Computed values

We ran transition-state theory on ωB97M-V//r2SCAN+rVV10 on the reaction O-H* + Mo(cht)(CO)3 → O-Mo(CO)3(cht·H)* (Mo(cht)(CO)3 = tricarbonyl(cycloheptatriene)molybdenum) on methyl-functionalized amorphous SiO<sub>2</sub> (model of SiOCH) with 2.8 Si-CH<sub>3</sub>/nm² and 1.4 OH/nm² (1.45 nm² cell, gas at 10 Pa) (remark: r2SCAN+rVV10 missed its lab check on sticking probabilities; a lower path may exist; a structure isn't fully relaxed; one patch of a glass that a learned potential made; the slab may have a lower form) and found that its Arrhenius activation energy for reaction from the adsorbed state (250 °C) is 1.01 eV, its log k (base 10, k in s⁻¹) for the surface reaction from the adsorbed state at 250 °C is 2.2, its log10 k<sub>r</sub> (reverse reaction, k<sub>r</sub> in s⁻¹) at 250 °C is 3.3 and its base-10 logarithm of the per-site forward rate in s⁻¹ at 250 °C, assuming no reverse reaction is -5.1.
When a surface O atom (bonded to 3 Hf; 1.2 Å below the surface's top heavy atom; one of 3 alike) of OH-terminated m-HfO<sub>2</sub>(-111) (terminal OH: 2.3 nm⁻², bridging OH: 2.3 nm⁻²) is calculated with PBEsol ΔSCF on r2SCAN+rVV10 geometries (remark: its lab check passed, but had no case like this), the O 1s binding energy (referenced to the vacuum level, calibrated to one measured line) is 535.28 eV and the O 1s BE shift from the substrate signal is -0.07 eV.
We ran transition-state theory with Eckart tunneling on PBE0-D3(BJ)//ωB97X-D3(BJ) on the gas-phase protolysis TiI4 + CH3OH → Ti(CH3O)I3 + HI (remark: the same calculation in ωB97M-V missed its lab check on rates) and found that its log10(k<sub>∞</sub>/cm³ molecule⁻¹ s⁻¹) at 100 °C is -15.5, its log10(k<sub>∞</sub>/cm³ molecule⁻¹ s⁻¹) at 200 °C is -15.0, its log10(k<sub>∞</sub>/cm³ molecule⁻¹ s⁻¹) at 300 °C is -14.6 and its log10(k<sub>∞</sub>/cm³ molecule⁻¹ s⁻¹) at 400 °C is -14.3.
We ran transition-state theory on optB88-vdW//r2SCAN+rVV10 on the reaction Ru(C6H6)(chd) → Ru(chd)* + C6H6* (Ru(C6H6)(chd) = (benzene)(1,3-cyclohexadiene)ruthenium) at a full inhibitor layer of (dimethylamino)trimethylsilane (bound by SiMe3(NMe2) → SiC5H14N* + ½ H2; 1.9 per nm²) on clean (0001) surface of ruthenium (1.57 nm² cell, gas at 10 Pa) (remark: not checked against measurements; from a constrained structure, not a true saddle; the inhibitors move aside, over an unknown barrier; the product can fall back, so it assumes a further step that takes 1 s; the top may be a constrained point on the way into the layer; with estimated vibrations) and found that its log10 of the net rate per site in s⁻¹ at 150 °C, ignoring competing reactions is -1.8, its log10 of the net rate per site in s⁻¹ at 250 °C, ignoring competing reactions is -3.7 and its log10 of the net rate per site in s⁻¹ at 350 °C, ignoring competing reactions is -5.4.
When an O atom (bonded to 2 In and 1 Ga; 2.68 Å from the defect) at interstitial H (charge -1; as H on metal; nearest metals Ga at 1.5 Å, In at 3.0 Å, In at 3.0 Å, Ga at 3.1 Å and Ga at 3.2 Å) in amorphous oxide of In and Ga in the atomic ratio 1:2 is calculated with r2SCAN meta-GGA (remark: not checked against measurements; a learned potential made the glass; usually not the lowest form at this charge; without the cell's charged background, about 0.2 eV higher per unit of positive charge; with the core hole its sign may differ), the initial-state chemical shift of the O 1s binding energy from its mean in the defect-free film is -0.40 eV and the defect-induced initial-state shift in the O 1s binding energy of the same atom is 0.04 eV.
When an In atom (with a share of the trapped electrons; neighbours O at 2.09, 2.13 and 2.36 Å; nearest metal In at 2.74 Å; 2.5 Å from the defect) at an O vacancy holding one H (charge -1; as H on metal; the missing O was bonded to 2 In and 2 Zn; nearest metals Zn at 1.9 Å, In at 2.0 Å, In at 2.5 Å, Zn at 2.8 Å and In at 3.5 Å) in amorphous phase of InGaZnO<sub>4</sub> (270 K/ps quench) is calculated with r2SCAN ΔSCF (remark: not checked against measurements; a learned potential made the glass; metals trap two of the electrons, and in HSE06 such forms are almost never as stable as charge +1; includes a lasting rearrangement of the glass; without the cell's charged background, about 0.2 eV higher per unit of positive charge), the In 3d BE shift vs. mean In BE of the defect-free film is -0.05 eV.
We ran r2SCAN ΔSCF on r2SCAN+rVV10 geometries on a C atom (bonded to H and 2 C; one of 4 alike) of intact adsorbed benzotriazole on clean (010) face of orthorhombic NiSi (Pnma, shortest axis b) (coverage 0.89 per nm²) (remark: not checked against measurements; the thin slab distorts; the surface is metastable, as it has a lower form) and found that its core-level C 1s binding-energy shift (relative to C bonded to H and 2 C in gaseous benzotriazole, 1.38 and 1.41 Å from its heavy neighbours, after adding the adsorbate-free surface's work function) is -1.25 eV, its initial-state part of the C 1s shift (relative to C bonded to H and 2 C in gaseous benzotriazole, 1.38 and 1.41 Å from its heavy neighbours, after adding the adsorbate-free surface's work function) is 0.66 eV and its final-state (screening) part of the C 1s shift (relative to C bonded to H and 2 C in gaseous benzotriazole, 1.38 and 1.41 Å from its heavy neighbours, after adding the adsorbate-free surface's work function) is -1.91 eV.
When LaCoGe3 [I4mm] (r2SCAN structure) is calculated with r2SCAN+SOC, the ρ₀λ product along a (constant mean free path approximation) is 23.1 ×10⁻¹⁶ Ω m², the c-axis ρ₀λ figure of merit in the constant-mean-free-path approximation is 17.7 ×10⁻¹⁶ Ω m² and the ρλ (constant λ, from direction-averaged σ) is 21.0 ×10⁻¹⁶ Ω m².
When an O atom (bonded to 1 In, 1 Ga and 1 Zn; 3.34 Å from the defect) at an O vacancy (charge 0; the missing O was bonded to 3 In and 1 Ga; nearest metals In at 1.3 Å, Ga at 2.0 Å, In at 2.4 Å, In at 2.5 Å and Zn at 3.1 Å) in a-In–Ga–Zn–O with cation ratio In:Ga:Zn = 1:2:1 is calculated with r2SCAN meta-GGA (remark: not checked against measurements; a learned potential made the glass; with the core hole its sign may differ), the initial-state chemical shift of the O 1s binding energy from its mean in the defect-free film is -0.10 eV and the defect-induced initial-state shift in the O 1s binding energy of the same atom is 0.29 eV.
We ran r2SCAN+rVV10 on AlMeCl2 adsorbed on bare C54-TiSi2(001) (coverage 0.64 per nm², intact) (remark: the thin slab distorts; the surface is metastable, as it has a lower form; at best metastable, as a reacted form is lower in r2SCAN+rVV10) and found that its surface deformation energy is 0.26 eV, its adsorbate strain energy (distortion/interaction analysis) is 1.16 eV, its interaction energy between the deformed adsorbate and the deformed surface is -4.03 eV and its nonlocal correlation contribution to the adsorption energy (dispersion) is -0.39 eV.
We ran harmonic transition-state theory on r2SCAN+rVV10//rev-vdW-DF2 on the reaction Ir(EtCp)* → Ir* + (EtCp)* on Ir(111) (remark: the same calculation in rev-vdW-DF2 missed its lab check on barriers; the saddle has no imaginary mode on a rigid slab; DFT didn't follow the whole path) and found that its log₁₀ of the forward rate constant k<sub>f</sub> (s⁻¹) at 200 °C is -6.8, its log₁₀ of the forward rate constant k<sub>f</sub> (s⁻¹) at 300 °C is -3.7, its log₁₀ of the forward rate constant k<sub>f</sub> (s⁻¹) at 400 °C is -1.5 and its lg(k<sub>rev</sub>/s⁻¹) at 300 °C, site-normalised, unit coverages is 3.4.
We ran ωB97M-V//ωB97X-D3(BJ) on gaseous Ni(vtms)(CO)2 (name: dicarbonyl(vinyltrimethylsilane)nickel) and found that its change in cation energy upon geometry optimization from the neutral structure is -0.57 eV and its ΔE<sub>relax</sub> (anion, neutral geometry → anion geometry) is -0.18 eV.
We ran ωB97M-V/SMD//B3LYP-D4 on the wet chemical oxidation of the Ga-P bond in GaP (cluster model Ga(OH)<sub>2</sub>(H<sub>2</sub>O)-PH<sub>2</sub>) by aqueous Br<sub>2</sub> (3 further explicit waters, etchant at 1 mol/L, multistep oxidation) (remark: this method missed its lab check; no saddle was found, so a constrained structure stands in for it; in ωB97M-V/SMD it lies below a neighboring minimum, so is no barrier from that side; includes the metal's uptake of water; the metal may hold too few waters) and found that its Gibbs energy of the first transition state relative to the separated reactants (P-Br forms and Br-Br breaks, 25 °C) is 8.2 kJ/mol.
We ran r2SCAN+rVV10 on WF<sub>6</sub> on the clean bixbyite In<sub>2</sub>O<sub>3</sub>(111) surface (coverage 0.56 per nm², intact) (remark: at best metastable, as a reacted form is lower in r2SCAN+rVV10) and found that its shortest F(adsorbate)-In(surface) bond length is 2.14 Å, its shortest W(adsorbate)-O(surface) bond length is 1.86 Å and its largest change in d(W–F) from the free to the adsorbed molecule is 0.239 Å.
When free-standing TiO<sub>2</sub> in the rutile structure (P42/mnm, (001) slab, thickness = 10 cation layers) (2×2 cell, with 4 × (O replaced by NH) on each face per 84 Å² cell) is calculated with r2SCAN+rVV10 (remark: not checked against measurements), the avg. bond length of surface O (CN = 3) is 2.01 Å and the Bader partial charge averaged over surface oxygen atoms bridging 3 cations is -1.23 e.
When the gas-phase reaction [ZnHI]2 → 2 ZnHI is calculated with a collision-limit estimate on CCSD(T)//PBE0-D3(BJ) (remark: not checked against measurements), the upper bound on log10(k∞/s⁻¹) at 200 °C is 9.2, the upper bound on log10(k∞/s⁻¹) at 300 °C is 10.5 and the upper bound on log10(k∞/s⁻¹) at 400 °C is 11.4.
When Gd-substituted AlN in the zinc blende structure, with a Gd cation site fraction of 8.33% (stress-free, one quasi-random Al44Gd4N48 cell) is calculated with r2SCAN+rVV10 (remark: not checked against measurements), the cell parameter a is 4.443 Å.
We ran DFT (PBEsol) on Ir_4 cluster on the clean MgO(100) surface (unreacted with the surface) (remark: the same calculation in r2SCAN+rVV10 missed its lab check; the flat form isn't level) and found that its energy of the heaped or upright form less the flat-lying form is -1.16 eV.
We ran r2SCAN + T-matrix and Boltzmann transport on O-site N (N<sub>O</sub>) in alpha-Ga<sub>2</sub>O<sub>3</sub> (charge -1, no free-carrier scattering, 1e20 defects/cm³) (remark: this method missed its lab check on dopants that give free carriers; the defect's scattering is probably a little low) and found that its in-plane (⊥ c) lattice thermal conductivity at 300 K is 15.7 W m-1 K-1 and its c-axis lattice thermal conductivity κ<sub>L</sub> at 300 K is 16.6 W m-1 K-1.
When the reaction N-H* + Hf(NO3)4 → N-Hf(NO3)3* + HNO3 on AlN(0001) with 3/4 ML NH<sub>2</sub> and 1/4 ML NH<sub>3</sub> on the top-layer Al atoms (1.00 nm² cell, gas at 10 Pa) is calculated with transition-state theory on optB88-vdW//r2SCAN+rVV10 (remark: r2SCAN+rVV10 missed its lab check on sticking probabilities; a higher saddle may lie on the way; an upper limit; the adsorbed molecule has a nearly broken bond; the polar slab has an unscreened field), the log10 of the net rate per site in s⁻¹ at 150 °C, ignoring competing reactions is -13.2, the log10 of the net rate per site in s⁻¹ at 250 °C, ignoring competing reactions is -11.2, the log10 of the net rate per site in s⁻¹ at 350 °C, ignoring competing reactions is -9.7 and the log10 of the net rate per site in s⁻¹ at 450 °C, ignoring competing reactions is -8.7.
We ran r2SCAN+rVV10 on rock salt ZnO with Be on 25% of the cation sites (stress-free, one quasi-random Zn36Be12O48 cell) and found that its mean Bader net atomic charge on zinc is 1.33 e, its mean Bader net atomic charge on beryllium is 1.76 e and its mean Bader net atomic charge on oxygen is -1.44 e.
We ran HSE06 hybrid DFT on fluorine interstitial (F_i) in amorphous Ga-Zn oxide with Ga:Zn = 5:1 (at a site where it rests at charge -1 as a fluoride ion, with F bonded to Ga at 1.93 Å, Ga at 1.93 Å, Fermi level at the conduction band minimum, against ½F2) (remark: a learned potential made the glass; not checked against measurements; one site in one model) and found that its formation energy at charge -1 is -3.40 eV.
When gaseous SnH2(NH2)2 (name: diamidodihydridotin) is calculated with CCSD(T)//ωB97X-D3(BJ) (remark: not checked against measurements), the vertical ionization potential is 9.11 eV and the adiabatic IP is 8.59 eV.
We ran r2SCAN with HSE06 band edges + a polaron self-interaction correction on Ca on Si's site in Si2ON2 [Cmc21] and found that its 0–0 transition energy for electron capture starting from charge state -1 is 3.71 eV, its reorganisation energy λ for electron capture by a centre of charge -1 is 1.18 eV, its average phonon energy ⟨ħω⟩ for electron trapping at a defect of charge -1 is 85 meV, its configuration-coordinate crossing-point barrier for electron capture by the -1 charge state is 1.35 eV and its PL FWHM (300 K, electron capture, initial charge -1) is 0.78 eV.
We ran r2SCAN + Boltzmann transport on CsCl-type NiAl(110) with an ordered adlayer of one H atom per primitive surface cell (primitive surface cell) (remark: this method missed its lab check on pure metals; the layer's order was imposed; the layer has no moiré or disorder to scatter from) and found that its fraction of drift momentum lost in surface scattering, 1 - p (0 if specular) is 0.807, its current-direction-averaged slope of film resistivity versus inverse thickness per surface, thick-film limit is 11.17 μΩ cm nm, its dρ/d(1/t) per surface in the thick-film limit, J ∥ [001] is 7.71 μΩ cm nm and its dρ/d(1/t) per surface in the thick-film limit, J ∥ [1-10] is 14.63 μΩ cm nm.
When the Ru + Sb system (two neutral atoms in free space) (lowest electronic state found) is calculated with scalar-relativistic r2SCAN, the highest occupied molecular orbital energy at a separation of 1.4 Å is -3.99 eV, the highest occupied molecular orbital energy at a separation of 1.5 Å is -4.21 eV, the highest occupied molecular orbital energy at a separation of 1.6 Å is -4.07 eV, the highest occupied molecular orbital energy at a separation of 1.8 Å is -4.39 eV, the highest occupied molecular orbital energy at a separation of 2 Å is -4.34 eV and the highest occupied molecular orbital energy at a separation of 2.2 Å is -4.34 eV.
When an O atom (bonded to 2 Ga and 1 Zn; 2.87 Å from the defect) at an O vacancy holding one H (charge +1; as H on metal; the missing O was bonded to 3 Ga; nearest metals Ga at 1.8 Å, Ga at 2.3 Å, Ga at 2.8 Å, Ga at 3.0 Å and Ga at 3.1 Å) in amorphous In-Ga-Zn oxide (In:Ga:Zn = 1:4:1) is calculated with LAK on r2SCAN geometries (remark: such values missed their lab check; a learned potential made the glass), the C_Q(¹⁷O) is 5.46 MHz.
We ran harmonic transition-state theory on RPBE//rev-vdW-DF2 on the reaction HCOOH* → HCOO* + H* on Mo(110) precovered with 5.3 Cl per nm² (1.12 nm² cell) (remark: the barrier may be too high, as the path starts above the reactants' lowest state; the layer rearranges into a higher form than its reference, and a lower one may exist; any barrier to entering the layer is left out) and found that its base-10 logarithm of the reaction probability per incident gas molecule at 300 °C, if not blocked by the layer is -6.2.
We ran CCSD(T) with measured sublimation enthalpies on the reaction Rh(EtCp)(cod)(g) + 9/2 CH3CH(CH3)OH(g) → Rh(s) + 9/2 CH3C(CH3)O(g) + 15/2 C2H4(g) (cod: 1,5-cyclooctadiene) and found that its 298 K reaction enthalpy is 5.32 eV.
When an O atom (bonded to 1 Ga and 2 Zn; 3.38 Å from the defect) at an O vacancy (charge +2; the missing O was bonded to 1 In and 2 Ga; nearest metals In at 2.0 Å, Ga at 2.6 Å, Ga at 2.7 Å, Zn at 3.1 Å and Zn at 3.3 Å) in a-In–Ga–Zn–O with cation ratio In:Ga:Zn = 2:1:1 is calculated with r2SCAN meta-GGA (remark: not checked against measurements; a learned potential made the glass; without the cell's charged background, about 0.2 eV higher per unit of positive charge; with the core hole its sign may differ), the initial-state chemical shift of the O 1s binding energy from its mean in the defect-free film is -0.47 eV and the defect-induced initial-state shift in the O 1s binding energy of the same atom is 0.06 eV.
We ran rev-vdW-DF2 on the band of the symmetric N-H stretch of weakly hydrogen-bonded NH2 bonded to Si (5 modes per cell) at the reacting site before the step N-H* + Hf(NMe2)4 → N-Hf(NMe2)3* + HNMe2 on (0001) surface of β-Si<sub>3</sub>N<sub>4</sub> bearing 6.0 NH<sub>2</sub> and 6.0 NH per square nanometer (1.5 nm² cell) (remark: not checked against measurements) and found that its IR intensity per cell with the field normal to the surface is 0.1 km/mol.
When a monolayer of NbOCl<sub>2</sub> isostructural with NbOI<sub>2</sub> (at +2% strain along the halogen-bridged axis with the other axis held, relaxed from a polar start) is calculated with PBEsol with spin-orbit coupling (remark: not checked against measurements), the computed VBM–CBM gap is 0.74 eV.